compound, system, method, remark, r(O–O) [Å], "highest local vibrational mode frequency of the defect (harmonic, frozen host) [cm-1]", avg. Bader charge per atom of that O [e]
an interstitial O2 molecule in amorphous InGaZnO4, "charge -2, as a peroxide ion, with O bonded to Ga at 1.96 Å, Zn at 2.19 Å, Zn at 2.25 Å, In at 2.65 Å, and O bonded to Ga at 2.13 Å, In at 2.18 Å", DFT (r2SCAN), a learned potential made the glass, 1.546, 812, -0.73
interstitial O2 molecule in amorphous In-Ga-Zn oxide (In:Ga:Zn = 3:2:1), "charge 0, as a triplet O2 molecule, with O bonded to Zn at 2.36 Å, and O bonded to no metal", DFT (r2SCAN), a learned potential made the glass, 1.215, 1497, -0.08